At the r2SCAN meta-GGA level, hafnium titanium nitride (HfTi2N) in #65 shows an elastic stiffness C44 of 58.8 GPa, an elastic stiffness C55 of 112 GPa and an elastic stiffness C66 of 113 GPa.

At the r2SCAN meta-GGA level, the V-Fe-Ni-Ga compound VFeNiGa in #216 shows a colour parameter L* of 80, an a* of 0.00, a CIELAB yellow-blue coordinate b* of -2 and a metric chroma C*ab of 2.

According to r2SCAN meta-GGA, sodium barium palladium oxide (NaBa3PdO6) in #167 has a resistivity × MFP, worst axis of 71.9 ×10⁻¹⁶ Ω m² and a current spin polarisation P of -99 %.

At the r2SCAN meta-GGA level, ScRu2Ga in P4/mmm shows a Sc 3d electron count per atom (filled states) of 1.8, a DOS-weighted average of E − EF over occupied Sc 3d states of -1.81 eV, a Ru 4d electron count per atom (filled states) of 7.5, a DOS-weighted average of E − EF over occupied Ru 4d states of -1.81 eV, a Ga 4s electron count per atom (filled states) of 1.1 and a DOS-weighted average of E − EF over occupied Ga 4s states of -7.00 eV.

At the r2SCAN meta-GGA level, the Sc-Zr-Rh compound ScZr3Rh4 in #47 shows a bare plasma frequency ωpl of 5.61 eV, a vF,rms of 5.09 ×10⁵ m/s, a product of resistivity and mean free path of 8.54 ×10⁻¹⁶ Ω m², an ωp,min of 4.90 eV, a maximum plasma energy ħω_p of 6.33 eV and a ρλ product along the best axis of 7.00 ×10⁻¹⁶ Ω m².

According to r2SCAN meta-GGA, the Sc-Ni-Al compound ScNiAl3 in #11 has a width of the photon-energy range with hyperbolic dispersion of 0.00 eV and an average interband ε₂ between 800 and 2500 nm of 29.

At the r2SCAN+U level, KIn2NpI6 in R3 shows a local magnetic moment on Np of 3.87 Bohr magnetons.

According to r2SCAN meta-GGA, the Ca-La-Ni-In compound CaLaNi2In4 in #38 has an absorptive part of the interband relative permittivity at 0.5 eV of 70, an absorptive part of the interband relative permittivity at 0.75 eV of 42, an absorptive part of the interband relative permittivity at 1 eV of 26, an absorptive part of the interband relative permittivity at 1.25 eV of 22, an absorptive part of the interband relative permittivity at 1.5 eV of 23 and an absorptive part of the interband relative permittivity at 2 eV of 21.

At the r2SCAN meta-GGA level, Ca2PtSi2 in C2/m shows an absorptive part of the interband relative permittivity at 3 eV of 13 and an absorptive part of the interband relative permittivity at 5 eV of 6.1.

At the HSE06 hybrid DFT level, Br2 Cr1 F1 K1 in #123 shows a theoretical lowest direct bandgap of 2.76 eV.

At the r2SCAN meta-GGA level, PrPmV2O8 in I-4m2 shows a VB1–VB2 splitting of 0.00 eV.

At the r2SCAN+rVV10 level, lithium mercury protactinium chloride (LiHgPaCl6) in #163 shows a mean Bader charge on lithium atoms of 0.91 e, a mean Bader charge on mercury atoms of 0.06 e, a mean Bader charge on protactinium atoms of 2.66 e and a mean Bader charge on chlorine atoms of -0.61 e.

At the r2SCAN meta-GGA level, CaIr2Si2 in P4/nmm shows a mean atomic volume of 16.7 Å3/atom.

According to r2SCAN meta-GGA, Zr4Ir7Ga6 in Im-3m has a mean Bader charge on zirconium atoms of 1.83 e, a mean Bader charge on iridium atoms of -1.21 e and a mean Bader charge on gallium atoms of 0.20 e.

At the r2SCAN meta-GGA level, TiVCP in P63mc shows an elastic shear modulus of 156 GPa, a Young modulus of 376 GPa, a ν of 0.21, a density of 5.02 g cm⁻³, a bulk modulus −V(∂P/∂V) of 215 GPa and a universal anisotropy index A^U of 0.30.

According to r2SCAN meta-GGA, the Nb-Mn-Ni compound NbMn2Ni9 in #123 has a DOS at EF of 0.52 per eV per atom.

At the r2SCAN+U+rVV10 level, cerium nickel bromide (CeNiBr6) in #162 shows an electron effective mass for density of states calculations of 38 mₑ, a conduction band effective density of states Nc at 300 K of 5.8e+21 cm⁻³, a splitting between the lowest CB and the next like-spin CB of 0.00 eV, a hole mass of 2.0 mₑ, a hole DOS effective mass of 2.8 mₑ and an effective DOS Nv (T = 300 K) of 1.2e+20 cm⁻³.

According to r2SCAN meta-GGA, EuNb2V2O11 in R-3m has a V 3d electron count per atom (filled states) of 2.9, a DOS-weighted average of E − EF over occupied V 3d states of -5.90 eV, an O 2p electron count per atom (filled states) of 4.8 and a DOS-weighted average of E − EF over occupied O 2p states of -5.06 eV.

According to r2SCAN meta-GGA, Ti5Mo4In in P4/mmm has an absorptive part of the interband relative permittivity at 3 eV of 19 and an absorptive part of the interband relative permittivity at 5 eV of 13.

According to r2SCAN meta-GGA, cerium yttrium palladium selenide (CeYPdSe3) in #63 has an effective mass of holes in the c direction of 0.35 mₑ, a hole effective mass along [100] of 1.4 mₑ and an effective mass of holes in the b direction of 1.4 mₑ.

At the r2SCAN meta-GGA level, the Mössbauer hyperfine parameters of 193Ir in scandium iridium silicide (Sc3IrSi3) in #12 shows an isomer shift at Ir nuclei with respect to a metallic Ir absorber of 0.37 mm/s.

According to r2SCAN meta-GGA, the Ga-Al compound Ga2Al in #65 has a width of the photon-energy range with hyperbolic dispersion of 0.00 eV and an average interband ε₂ between 800 and 2500 nm of 91.

At the r2SCAN meta-GGA level, tantalum niobium carbide (Ta2Nb2C3) in #12 shows a DOS at EF of 0.36 per eV per atom.

According to r2SCAN meta-GGA, Fr2YbF4 in I4/mmm has a Js of 0.010 T.